DFT results

HSE06 with 10% exact exchange gives orthorhombic K3Ni2O4 (Cmcm) (share: 10) a HSE06 bandgap (10% HF exchange) of 0.53 eV. HSE06 with 10% exact exchange predicts that Tl2Mn2O7 (Fd-3m) (share: 10) has a HSE06 bandgap (10% HF exchange) of 0.00 eV. In the lab, it shows an optical gap of 1.6 eV (pyrochlore, 295 K, approximate, from onset of optical conductivity, reflectivity Kramers-Kronig analysis).